Simulation summary

compound  space group  case  theory  remark  formation energy [eV/atom]
CoPdPt3Ni4  Fmm2  -  HSE  doubtful: it includes the strain energy of another functional's geometry  -0.3
Rh2Co5RuNi4  Cm  -  HSE  doubtful: it includes the strain energy of another functional's geometry  -0.1
ordered MnAl₂.₅Ga₀.₅  Pnnm  -  GGA-PBEsol  -  -0.2
ZrFeSb  P63mc  -  GGA-PBEsol  -  -0.5
Li2SeI6  R-3  sheet, 1 layer  DFT-LDA  doubtful: it includes the strain energy of another functional's geometry  -0.9
BaSrOsRhO₆  R3  -  LAK  -  -2.1
Cs₂AgAuTe₂  P6̄m2  -  GGA-PBEsol  -  -0.6
CsK2At3  P-3m1  -  r²SCAN+D3(BJ)-ATM+SOC  doubtful: it includes the strain energy of another functional's geometry  -1.4
ordered Mg₀.₂₅Cd₀.₅Hg₀.₂₅Se  I4̄2m  -  GGA-PBEsol  -  -0.6
La₃Bi₂Te  P3̄m1  -  r²SCAN+rVV10  -  -1.5
NbCr₂W₂  Cm  -  GGA-PBEsol  -  0.1
Sn₅Ge₃Si₄  P3m1  -  SCAN  doubtful: it includes the strain energy of another functional's geometry  0.2
TaNbO5  Cm  -  MS2  -  -2.6
Ti8Al2C3N3  P-3m1  -  mBEEF  doubtful: it includes the strain energy of another functional's geometry  -1.2
NiCuSn₂  P3̄m1  -  r²SCAN  -  -0.1
K₂PtSb₂  Cmcm  -  SCAN+rVV10  doubtful: it includes the strain energy of another functional's geometry  -0.5